DFT results

## InN (indium mononitride) (space group Pbam, orthorhombic)
r²SCAN with the gap of HSE06, with independent particles results
film's extinction coefficient k at 193 nm: 1.21
film's refractive index n at 193 nm: 2.04

## stibioclaudetite (SbAsO3) (space group P21/c)
r²SCAN+rVV10 with the gap of HSE06, with independent particles results
film's extinction coefficient k at 193 nm: 1.17
film's refractive index n at 193 nm: 2.37

## SnLi₂Se₂Cl₂ (space group P3̄m1, trigonal)
r²SCAN with the gap of HSE06, with independent particles results
film's extinction coefficient k at 193 nm: 1.54
film's refractive index n at 193 nm: 1.89

## YGdC₄ (space group Cmmm, orthorhombic)
r²SCAN, with independent particles results
film's extinction coefficient k at 193 nm: 0.76
film's refractive index n at 193 nm: 2.08

## Sn2Ta2O7 (space group P21)
r²SCAN with the gap of HSE06, with independent particles results
film's extinction coefficient k at 193 nm: 1.45
film's refractive index n at 193 nm: 2.89

## TlGa3Al4I16 (space group P2)
r²SCAN with the gap of HSE06, with independent particles results
film's extinction coefficient k at 193 nm: 1.11
film's refractive index n at 193 nm: 2.16

## Fe₄ZrSc (space group F4̄3m, cubic)
r²SCAN, with independent particles results
film's extinction coefficient k at 193 nm: 2.03
film's refractive index n at 193 nm: 0.98

## AlB2 (space group I41/amd)
r²SCAN, with independent particles results
film's extinction coefficient k at 193 nm: 2.76
film's refractive index n at 193 nm: 2.55
thickness for an optical density of 3 at 193 nm: 37 nm

## Hf4ReOsRh2 (space group P4/mmm)
r²SCAN, with independent particles results
film's extinction coefficient k at 193 nm: 2.50
film's refractive index n at 193 nm: 2.03
thickness for an optical density of 3 at 193 nm: 42 nm

## InMgKS₃ (space group Cmcm, orthorhombic)
r²SCAN with the gap of HSE06, with independent particles results
film's extinction coefficient k at 193 nm: 1.19
film's refractive index n at 193 nm: 2.72

## Ge₄SiO₄Se₆ (space group I4̄, tetragonal)
r²SCAN with the gap of HSE06, with independent particles results
film's extinction coefficient k at 193 nm: 0.96
film's refractive index n at 193 nm: 2.25

## PdMgCl₄ (space group P1̄, triclinic)
r²SCAN with the gap of HSE06, with independent particles results
film's extinction coefficient k at 193 nm: 0.78
film's refractive index n at 193 nm: 1.86

## NaPt2S3 (space group P63mc)
r²SCAN with the gap of HSE06, with independent particles results
film's extinction coefficient k at 193 nm: 1.14
film's refractive index n at 193 nm: 2.18

## CaAgI3 (space group C2/m)
r²SCAN with the gap of HSE06, with independent particles results
film's extinction coefficient k at 193 nm: 1.13
film's refractive index n at 193 nm: 2.12

## AlTaB₄ (space group P6/mmm, hexagonal)
r²SCAN+rVV10, with independent particles results
film's extinction coefficient k at 193 nm: 1.89
film's refractive index n at 193 nm: 2.50
thickness for an optical density of 3 at 193 nm: 54 nm

## WV₄Ta₂Ti₃O₂₀ (space group Cmmm, orthorhombic)
r²SCAN+U with the gap of HSE06, with independent particles results
film's extinction coefficient k at 193 nm: 1.22
film's refractive index n at 193 nm: 2.20

## Sb₄O₄BrF₃ (space group Pm, monoclinic)
r²SCAN+rVV10 with the gap of HSE06, with independent particles results
film's extinction coefficient k at 193 nm: 1.18
film's refractive index n at 193 nm: 2.23

## Al₃Ca₂C₄ (space group R3̄m, rhombohedral)
r²SCAN with the gap of HSE06, with independent particles results
film's extinction coefficient k at 193 nm: 1.49
film's refractive index n at 193 nm: 2.60

## Y2Ir3Cu (space group R-3m)
r²SCAN, with independent particles results
film's extinction coefficient k at 193 nm: 2.04
film's refractive index n at 193 nm: 1.70
thickness for an optical density of 3 at 193 nm: 53 nm

## MoFeN₂ (space group P6₃/mmc, hexagonal)
r²SCAN, with independent particles results
film's extinction coefficient k at 193 nm: 2.03
film's refractive index n at 193 nm: 2.34
thickness for an optical density of 3 at 193 nm: 51 nm

## RhVO₄ (rhodium orthovanadate) (space group I4₁md, tetragonal)
r²SCAN with the gap of HSE06, with independent particles results
film's extinction coefficient k at 193 nm: 1.51
film's refractive index n at 193 nm: 2.20

## Ni₃P (trinickel phosphide) (space group P3̄c1, trigonal)
r²SCAN, with independent particles results
film's extinction coefficient k at 193 nm: 1.47
film's refractive index n at 193 nm: 2.02

## MoWTa₂N₂ (space group P4mm, tetragonal)
r²SCAN, with independent particles results
film's extinction coefficient k at 193 nm: 2.74
film's refractive index n at 193 nm: 2.13
thickness for an optical density of 3 at 193 nm: 38 nm

## CaZn2OS2 (space group P3m1)
r²SCAN with the gap of HSE06, with independent particles results
film's extinction coefficient k at 193 nm: 1.19
film's refractive index n at 193 nm: 3.08

## NiHoSrH₅ (space group Pbcm, orthorhombic)
r²SCAN with the gap of HSE06, with independent particles results
film's extinction coefficient k at 193 nm: 1.31
film's refractive index n at 193 nm: 2.06

## Ca₂SbI (space group R3m, rhombohedral)
r²SCAN with the gap of HSE06, with independent particles results
film's extinction coefficient k at 193 nm: 1.63
film's refractive index n at 193 nm: 1.85

## InSb₃Te₆ (space group P2₁/m, monoclinic)
r²SCAN+rVV10 with the gap of HSE06, with independent particles results
film's extinction coefficient k at 193 nm: 1.76
film's refractive index n at 193 nm: 1.19

## CaMg₂N₂ (calcium magnesium nitride) (space group P3̄m1, trigonal)
r²SCAN with the gap of HSE06, with independent particles results
film's extinction coefficient k at 193 nm: 1.35
film's refractive index n at 193 nm: 2.31

## AlCo₂Si₂ (space group P3̄m1, trigonal)
r²SCAN, with independent particles results
film's extinction coefficient k at 193 nm: 2.69
film's refractive index n at 193 nm: 2.62
thickness for an optical density of 3 at 193 nm: 38 nm

## ZrCu₃O₄ (space group C2/m, monoclinic)
r²SCAN+U with the gap of HSE06, with independent particles results
film's extinction coefficient k at 193 nm: 1.22
film's refractive index n at 193 nm: 1.96

## ReCuBa₂N₄ (space group P2₁/m, monoclinic)
r²SCAN with the gap of HSE06, with independent particles results
film's extinction coefficient k at 193 nm: 1.31
film's refractive index n at 193 nm: 2.04

## RuPtIn2 (space group Fm-3m)
r²SCAN+rVV10, with independent particles results
film's extinction coefficient k at 193 nm: 2.38
film's refractive index n at 193 nm: 1.86
thickness for an optical density of 3 at 193 nm: 45 nm